Computed values

Within GFN1-xTB (tight binding), ordered W0.75Mo0.25S2 (No. 44) (+2.25% (010) biaxial strain) is found to have a hole mass (harmonic mean over directions) of 0.751 m_e, an energy relative to the unstrained cell of 11.72 meV/atom and a mean in-plane stress, positive in tension of 4.688 GPa.
Within DFT (LDA), ScSb3Se4Te2 (No. 160) (+2% [0001] uniaxial strain, lateral dimensions fixed) (remark: doubtful: the gap is so narrow that the bands may be inverted) is found to have a hole mass (harmonic mean over directions) of 0.144 m_e.
Nb2O5 (No. 65) (uniaxially strained by +2% along [001]) was studied in DFT-PBE, where its hole mass (harmonic mean over directions) equals 2.206 m_e.
Within WC, Ag2Mg2CS (No. 99) is found to have a hole mass (harmonic mean over directions) of 0.263 m_e.
Within DFT-PBE, KLaTi2O6 (P4/mmm) (-0.8% biaxial strain in the (001) plane) (remark: doubtful) is found to have a hole mass (harmonic mean over directions) of 1.211 m_e.
Within DFT (LDA), InY3Al2N6 (No. 156) is found to have a hole mass (harmonic mean over directions) of 0.487 m_e.
Within PW91, InGaAlP3 (No. 156) (+3.6% [1-100]/[0001] shear strain) is found to have a hole mass (harmonic mean over directions) of 0.251 m_e.
AlNbO4 (No. 44) (+3% (001) biaxial strain) was studied in DFT-PBEsol (remark: doubtful), where its hole mass (harmonic mean over directions) equals 2.931 m_e.
rock-salt BaSe (No. 225) (P = 1 GPa) was studied in DFT-PBE, where its hole mass (harmonic mean over directions) equals 0.472 m_e.
BaCaSn2O6 (No. 123) was studied in DFT (r2SCAN) (remark: doubtful), where its hole mass (harmonic mean over directions) equals 1.716 m_e.
Mg2Zn2S3Te (No. 156) was studied in DFT-PBE, where its hole mass (harmonic mean over directions) equals 0.412 m_e.
Na3SbO4 (No. 218) (+1% (111) biaxial strain) was studied in PW91, where its hole mass (harmonic mean over directions) equals 3.299 m_e, its energy relative to the unstrained cell equals 0.401 meV/atom and its mean in-plane stress, positive in tension equals 0.403 GPa.
Within PW91, OsSbSe (No. 14) (+2.4% (001) biaxial strain) (remark: doubtful) is found to have a hole mass (harmonic mean over directions) of 1.096 m_e.
Ca2ScNbO6 (No. 25) was studied in DFT (LDA) (remark: doubtful), where its hole mass (harmonic mean over directions) equals 1.570 m_e.
PbCdI4 (P3m1) was studied in revPBE+D3(BJ), where its hole mass (harmonic mean over directions) equals 0.906 m_e.
Al4TeSe2S (P3m1) was studied in PBE+D3(BJ), where its hole mass (harmonic mean over directions) equals 0.309 m_e, its shear modulus (Hill average) equals 18.54 GPa, its Young's modulus (Hill average) equals 46.23 GPa, its elastic constant C11 equals 90.15 GPa and its elastic constant C12 equals 23.72 GPa.